low-density amorphous structure of InGaZnO4 at 5.53 grams per cubic centimetre, Ga atom (bonded to 4 O; 3.99 Å from the defect) at interstitial H (charge -1; as a hydroxyl; nearest metals In at 2.5 Å, In at 2.7 Å, Zn at 2.7 Å, In at 2.7 Å and In at 2.9 Å)
functional: r²SCAN
remark: such values missed their lab check; a learned potential made the glass; metals trap two of the electrons, and in HSE06 such forms are almost never as stable as charge +1; includes a lasting rearrangement of the glass
⁷¹Ga quadrupole coupling constant (C_Q): -25.2 MHz
asymmetry parameter η of the electric field gradient tensor: 0.49